First-principles data

HSE06 on r2SCAN geometries predicts that an O atom (neighbours Ga at 1.82 Å (which has 4 O), Ga at 1.84 Å (4 O), Ga at 2.01 Å (5 O); 2.35 Å from the defect) at interstitial H (charge -1; as H on metal; nearest metals In at 1.7 Å, Ga at 1.9 Å, Ga at 2.9 Å, In at 3.4 Å and In at 3.5 Å) in glassy InGaZnO4 (remark: such values missed their lab check; a learned potential made the glass; usually not the lowest form at this charge) has a ¹⁷O quadrupole coupling constant (C_Q) of 5.21 MHz and a η (EFG) of 0.63.